{"formula": "C15b Laves phase Cu4MgSn", "case": "+1% biaxial strain in the (001) plane", "xc": "r2SCAN", "volumetric mass density [g cm⁻³]": 7.635, "mean NN distance [Å]": 2.605, "minimum first-shell distance around Mg [Å]": 2.886, "distance from magnesium to the furthest atom in its first coordination sphere [Å]": 3.039, "lattice strain Δd/d0 of the (001) planes [%]": -0.792}
{"formula": "Mg3S7Zn4", "sg": "R3m", "xc": "r2SCAN", "volumetric mass density [g cm⁻³]": 3.179, "mean NN distance [Å]": 2.364, "a [Å]": 3.886, "unit-cell parameter c [Å]": 66.96, "average S-site bond length (4 nearest neighbors) [Å]": 2.384}
{"formula": "CaO6Zn5", "sg": "P31m", "xc": "r2SCAN", "volumetric mass density [g cm⁻³]": 5.095, "mean NN distance [Å]": 1.983, "a [Å]": 5.762, "unit-cell parameter c [Å]": 5.248, "average Ca-site bond length (4 nearest neighbors) [Å]": 2.236}
{"formula": "Au3VSSe3", "sg": "R3m", "xc": "HSE06", "volumetric mass density [g cm⁻³]": 6.987, "mean NN distance [Å]": 2.373, "a [Å]": 8.393, "unit-cell parameter c [Å]": 10.64, "average Au-site bond length (4 nearest neighbors) [Å]": 2.531}